Q: What does r2SCAN meta-GGA give for a defect pair of yttrium incorporated on the zirconium sublattice and yttrium incorporated on the zirconium sublattice in ordered Hf0.5Zr0.5O2 (Pc) (polar orthorhombic phase, Hf and Zr in alternate (001) planes, charge 0, atom: Y with 8 O at 2.16 to 3.05 Å, part of the defect)?
A: The ground-state Bader charge of Y is 2.24 e.

Task: estimate the r2SCAN meta-GGA result for an extra Y atom in amorphous Ta4N (relaxed from the largest voids, mean over sites) (remark: a learned potential made the glass).
Answer: Bader charge of Y at the saddle point of the lowest-barrier hop 1.19 e, Bader atomic volume of Y at the saddle point of the lowest-barrier jump 14.5 Å³, magnetic moment on Y at the transition state for the lowest-energy-barrier hop 0 Bohr magnetons and first-neighbor distance of Y at the saddle of the hop with the lowest activation energy 2.37 Å